w-aluminum nitride, +1% biaxial strain in the (10-10) plane, other dimensions held; PBE; effective mass of electrons 0.29 m_e
rhombohedral BFO (space group R3c), -0.75% biaxial strain in the (0001) plane; PBE (remark: doubtful); effective mass of electrons 7.74 m_e
ScAlO3 (space group R32); revPBE; effective mass of electrons 1.89 m_e
LiVF₃ (space group R3̄), +0.5% biaxial strain in the (0001) plane; WC (remark: doubtful); effective mass of electrons 4.51 m_e